Simulation summary

formula, space group, method, result
AlSbO4, Cmmm, HSE06, computed least direct gap 3.95 eV; density 5.80 g/cm³; energy above competing phases 8 meV/atom
AlB2 (aluminum boride), P6/mmm, PBEsol, coherence length without defects 969 nm; product of λ and the phonons' mean square energy 1473 meV²; spread of the superconducting gap over the Fermi surface 106 %; London penetration depth without defects 26 nm; logarithmic mean energy of the phonons that couple 47.7 meV
Ba2P2Se6, P21/c, G0W0@r²SCAN (with r²SCAN's spin-orbit coupling added), computed least direct gap by G0W0 with spin-orbit coupling 3.80 eV; computed excess of the least direct gap over the band gap by G0W0 with spin-orbit coupling 0.13 eV
intermetallic Y2Au, Pnma, "PBEsol, Reuss's bound at 300 K", Reuss bulk modulus at 300 K by PBEsol 66 GPa